{"formula": "1T-titanium ditelluride", "sg": "P3̄m1", "case": "substitutional Bi on the Te site (BiTe), site fraction 1/18", "xc": "BEEF-vdW", "remark": "doubtful: it includes the strain energy of another functional's geometry", "substitutional energy [eV]": 1.23}
{"formula": "Ca₂Pt₂In (0 1 0)", "sg": "C2/c", "case": "11.3 Å thick film", "xc": "MACE-MPA-0 (machine-learned potential)", "surface energy per unit area [J m-2]": 0.78}
{"formula": "Hf₄TaSSe₉", "sg": "P1", "case": "neutral Se vacancy defect (VSe) (site 2 of 9), pure-element reservoirs, 30-atom supercell", "xc": "r2SCAN+D3(BJ)", "formation enthalpy [eV]": 3.65}
{"formula": "MgOsO₄ (0 1 0)", "sg": "Cmmm", "case": "16.2 Å thick film", "xc": "DFT-r2SCAN", "electron work function [eV]": 5.98}
{"formula": "RbPb₂Br₅", "sg": "Fmmm", "case": "substitutional Ga on the Pb site (GaPb), site fraction 1/8", "xc": "DFT-r2SCAN", "total magnetization of the cell [μ_B]": 1, "largest single-site spin moment (m_max) [μ_B]": 0.328}
{"formula": "AgBiSBr₂", "sg": "Cmcm", "case": "substitutional Cl on the S site (ClS), site fraction 1/6", "xc": "DFT-r2SCAN", "remark": "doubtful: it includes the strain energy of another functional's geometry", "substitutional energy [eV]": 0.18}
{"formula": "TiAl₇", "sg": "Fm3̄m", "case": "neutral Al vacancy defect (VAl) (next to 12 Al), 32-atom cell, Al-rich growth conditions", "xc": "DFT-r2SCAN", "formation enthalpy [eV]": 0.00}
{"formula": "SrRuIrSi₂ (1 0 0)", "sg": "I4̄m2", "case": "8.3 Å thick film", "xc": "DFT (LDA)", "electron work function [eV]": 4.26}
{"formula": "6H-BaFeO₃", "case": "substitutional Ca on the Ba site (CaBa) (site 2 of 2), site fraction 1/6", "xc": "r2SCAN+rVV10", "average DOS within approximately ±0.4 eV of the Fermi level [states/eV per atom]": 0.228, "spin polarization ratio near the Fermi energy [%]": -92.33, "total magnetization of the cell [μ_B]": 20, "largest single-site spin moment (m_max) [μ_B]": 3.748}
{"formula": "TlAuI6", "sg": "C2/m", "xc": "MACE-MPA-0 (machine-learned potential)", "remark": "without LO-TO splitting", "top zone-centre optical mode [cm-1]": 176}
{"formula": "Nb2Ru", "sg": "P-3m1", "case": "(10-10) surface, 15.6 Å film", "xc": "r2SCAN+SOC", "remark": "doubtful: it includes the strain energy of another functional's geometry", "surface energy per unit area [J m-2]": 2.72}
{"formula": "CuHg₂GaTe₄", "sg": "I4̄", "case": "substitutional Mg on the Cu site (MgCu), site fraction 1/5", "xc": "DFT-HSE06", "theoretical largest energy gap near the Fermi level [eV]": 0.516, "theoretical electronic gap between occupied and empty levels [eV]": 0.000}
{"formula": "ZrAu₂Ga (1 1 0)", "sg": "Fm3̄m", "case": "7.0 Å thick film", "xc": "GAM", "remark": "doubtful", "average DOS within approximately ±0.2 eV of the Fermi level [states/eV per atom]": 0.693}
{"formula": "BaAsF (0 0 1)", "sg": "Cmcm", "case": "6.5 Å thick film", "xc": "HISS+SOC", "remark": "doubtful: this k-mesh is coarse for a metal", "CBM depth below vacuum [eV]": 2.96}
{"formula": "KLi₆IrO₆", "sg": "R3̄m", "case": "neutral O vacancy defect (VO), pure-element reservoirs, 28-atom supercell", "xc": "DFT-PBEsol", "formation enthalpy [eV]": 4.12}
{"formula": "TiCoSi (0 1 0)", "sg": "P2₁/m", "case": "5.5 Å thick film", "xc": "DFT-PBEsol", "surface energy per unit area [J m-2]": 2.89}